Calculated properties

formula	system	method	Mo-N Wiberg bond order (bond to the leaving group)	intrinsic atomic orbital charge on the central Mo [e]	intrinsic atomic orbital charge on the leaving N [e]	Mo-Cl Wiberg bond order (new bond)
intermediate of HCl-mediated Mo-N bond scission in MoO$_2$(OH)-NHMoO$_2$OH (cluster model of the surface oxide on Mo nitride) in water	3 further explicit waters, etchant at 1 mol/L, its parts already together, a path on which the metal first binds the new group; at this point: with the bond whole and a new group other than water on the metal	ωB97M-V/SMD//B3LYP-D4	0.48	1.73	-0.92	0.67